Simulation summary

formula & space group & system & theory & result \\
\hline
Ta4Zr4Se3S & I4mm, No. 107 & on the lattice of Ti4Ta4Se3S & r2SCAN+D3(BJ) & average nearest-neighbor distance 2.639 Å; average Zr-site bond length (first coordination sphere) 2.891 Å \\
WTiS2Te2 & P-6m2, No. 187 & +2% uniaxial strain along [11-20], other dimensions held & r2SCAN+rVV10 & average nearest-neighbor distance 2.595 Å; minimum distance from Te to its nearest neighbors 2.709 Å; first-shell Te bond distance (max.) 2.720 Å \\
cadmium manganese tin oxide CdMn2SnO6 & R3, No. 146 & on the lattice of ZnMn2SnO6 & r2SCAN & average nearest-neighbor distance 1.967 Å; average of the 3 shortest interatomic distances from the Cd site 2.169 Å \\
B2S3 & Cmc2_1, No. 36 & +1% uniaxial strain along [100], other dimensions held & r2SCAN & average nearest-neighbor distance 1.901 Å; minimum distance from B to its nearest neighbors 1.872 Å; first-shell B bond distance (max.) 1.986 Å \\
intermetallic HfTa2 & P-6m2, No. 187 & on the lattice of HfZr2 & r2SCAN & average nearest-neighbor distance 2.979 Å; average Ta-site bond length (first coordination sphere) 3.224 Å \\
Lu4SnC2Bi & P-6m2 & on the lattice of Lu4SnC2Sb & PBEsol & average nearest-neighbor distance 2.577 Å; average of the 12 shortest interatomic distances from the Bi site 3.351 Å \\
α-cristobalite SiO2 & P41212 & +2% biaxial strain in the (100) plane, other dimensions held & HSE06 & average nearest-neighbor distance 1.607 Å; minimum distance from Si to its nearest neighbors 1.606 Å; first-shell Si bond distance (max.) 1.609 Å \\
lanthanum yttrium copper sulfide LaYCu2S4 & P-3m1, No. 164 & +1.5% biaxial strain in the (11-20) plane, other dimensions held & r2SCAN & average nearest-neighbor distance 2.316 Å; minimum distance from Y to its nearest neighbors 2.814 Å; first-shell Y bond distance (max.) 2.828 Å \\
silver oxide Ag4O3 & I4_1/amd, No. 141 & on the lattice of Cu4O3 & r2SCAN & average nearest-neighbor distance 1.888 Å; average Ag-site bond length (first coordination sphere) 1.903 Å \\
K2InBiCl6 & R3 & +3.38% shear strain between [11-20] and [0001] & r2SCAN & average nearest-neighbor distance 2.839 Å; minimum distance from In to its nearest neighbors 3.042 Å; first-shell In bond distance (max.) 3.243 Å \\
Sc2ZnIn & P4/mmm & +6.75% shear strain between [100] and [001] & r2SCAN & average nearest-neighbor distance 2.869 Å; minimum distance from Zn to its nearest neighbors 2.824 Å; first-shell Zn bond distance (max.) 2.964 Å \\
lithium silver bismuth bromide Li2AgBiBr6 & R3, No. 146 & +3% biaxial strain in the (0001) plane, other dimensions held & r2SCAN & average nearest-neighbor distance 2.787 Å; minimum distance from Li to its nearest neighbors 2.698 Å; first-shell Li bond distance (max.) 3.096 Å \\
lanthanum rhodium lead silicide La4Rh4PbSi3 & I4mm, No. 107 & on the lattice of Y4Rh4PbSi3 & r2SCAN & average nearest-neighbor distance 2.641 Å; average La-site bond length (first coordination sphere) 3.132 Å \\
AuIn3As2Te2 & P-4m2 & +2.25% shear strain between [110] and [001] & r2SCAN & average nearest-neighbor distance 2.681 Å; minimum distance from As to its nearest neighbors 2.658 Å; first-shell As bond distance (max.) 2.674 Å \\
Ag3NaRb2Cs2S4 & Fmm2, No. 42 & on the lattice of Cs2Rb2K3NaS4 & r2SCAN & average nearest-neighbor distance 2.995 Å; average Ag-site bond length (first coordination sphere) 3.080 Å \\
intermetallic Mo2Ni & I4/mcm, No. 140 & on the lattice of Ta2Ni & r2SCAN & average nearest-neighbor distance 2.513 Å; average of the 15 shortest interatomic distances from the Mo site 2.983 Å \\
lanthanum gold germanide La2AuGe & Fm-3m, No. 225 & on the lattice of La2ZnGe & r2SCAN & average nearest-neighbor distance 3.243 Å; average of the 8 shortest interatomic distances from the Au site 3.243 Å \\
zirconium titanium nickel silicide ZrTi2Ni3Si3 & P3m1, No. 156 & on the lattice of ZrTi2Pt3Si3 & HSE06 & average nearest-neighbor distance 2.507 Å; average of the 8 shortest interatomic distances from the Ni site 2.569 Å \\
CaScS2 & P63/mmc & on the lattice of CaYS2 & r2SCAN & average nearest-neighbor distance 2.759 Å; average of the 6 shortest interatomic distances from the Sc site 2.708 Å \\
α-Sr2VO4 & I4/mmm & +2.4% biaxial strain in the (100) plane, other dimensions held & r2SCAN & average nearest-neighbor distance 2.137 Å; minimum distance from Sr to its nearest neighbors 2.590 Å; first-shell Sr bond distance (max.) 2.718 Å \\
intermetallic CoSn2 & Fm-3m, No. 225 & +1% biaxial strain in the (001) plane, other dimensions held & r2SCAN & average nearest-neighbor distance 2.677 Å; minimum distance from Sn to its nearest neighbors 2.677 Å; first-shell Sn bond distance (max.) 2.677 Å \\
LaAu4In & F-43m & on the lattice of LaCu4In & r2SCAN & average nearest-neighbor distance 2.747 Å; average of the 6 shortest interatomic distances from the Au site 2.603 Å \\
intermetallic V3Ag4 & P6/mmm, No. 191 & on the lattice of V3Pd4 & r2SCAN & average nearest-neighbor distance 2.508 Å; average Ag-site bond length (first coordination sphere) 2.854 Å \\
intermetallic Ti4AuZn & P4/mmm, No. 123 & on the lattice of Ti4NiZn & r2SCAN & average nearest-neighbor distance 2.700 Å; average of the 8 shortest interatomic distances from the Au site 2.773 Å \\
ZrAs2O6F2 & P-3m1, No. 164 & on the lattice of ZrP2O6F2 & r2SCAN+D3(BJ) & average nearest-neighbor distance 1.682 Å; average of the 4 shortest interatomic distances from the As site 1.650 Å \\
In2SnBi2 & C2/m & +1% biaxial strain in the (100) plane, other dimensions held & r2SCAN & average nearest-neighbor distance 3.196 Å; minimum distance from Sn to its nearest neighbors 3.119 Å; first-shell Sn bond distance (max.) 3.881 Å \\
zinc-blende BeTe & - & +1.5% uniaxial strain along [001], other dimensions held & r2SCAN & average nearest-neighbor distance 2.464 Å; minimum distance from Be to its nearest neighbors 2.464 Å; first-shell Be bond distance (max.) 2.464 Å \\
intermetallic Ir2NiAu2 & R-3m, No. 166 & on the lattice of Ir2Cu2Ni & r2SCAN & average nearest-neighbor distance 2.512 Å; average of the 12 shortest interatomic distances from the Au site 2.622 Å \\
Li2TiF6 & P-31m & +2.25% shear strain between [0001] and [1-100] & r2SCAN & average nearest-neighbor distance 1.901 Å; minimum distance from Li to its nearest neighbors 1.978 Å; first-shell Li bond distance (max.) 2.042 Å \\
intermetallic GaAl2Bi3 & Pmn2_1, No. 31 & on the lattice of GaAl2Sb3 & r2SCAN & average nearest-neighbor distance 2.665 Å; average of the 4 shortest interatomic distances from the Bi site 2.669 Å \\
sodium copper silver chloride Na2CuAg3Cl6 & C2, No. 5 & -3.6% biaxial strain in the (100) plane, other dimensions held & PBEsol & average nearest-neighbor distance 2.431 Å; first-shell Na bond distance (max.) 2.707 Å \\
cobalt nitride Co8N & Fm-3m, No. 225 & +3% shear strain between [001] and [110] & r2SCAN & average nearest-neighbor distance 2.017 Å; minimum distance from Co to its nearest neighbors 1.878 Å; first-shell Co bond distance (max.) 2.573 Å \\